First-principles data

Crystal	System	Functional	Remark	H binding energy, interstitial reference 7.0 Å into the 4H-SiC (positive = bound), p-type limit with EF at the 4H-SiC VBM [eV]	H binding energy, interstitial reference 7.0 Å into the 4H-SiC (positive = bound), EF at the 4H-SiC midgap [eV]
substitutional C on the Si site with added H near the SiO2/4H-SiC{0001} interface	in the 4H-SiC, 6.4 Å away from interface 2 with SiO2, C face (000-1)	HSE	one site in one model; the passivant doesn't stay bonded at the defect; not checked against measurements	1.42	1.47